Re on Zr's site in amorphous Ru50Zr50, mean over sites by RPBE on r2SCAN geometries (remark: not checked against measurements; a learned potential made the glass; only 1 site gave a value; sites were chosen for an easy hop of the host's atom) -> binding energy to a neighboring Zr vacancy (positive = attractive) -0.04 eV, vacancy-mediated migration barrier into an adjacent Zr vacancy 0.79 eV
Sn_Zr substitutional defect in amorphous Ni$_{50}$Zr$_{50}$, site average by PBEsol on r2SCAN geometries (remark: not checked against measurements; a learned potential made the glass; only 2 sites gave a value; sites were chosen for an easy hop of the host's atom) -> binding energy to a neighboring Zr vacancy (positive = attractive) 0.01 eV, vacancy-mediated migration barrier into an adjacent Zr vacancy 0.27 eV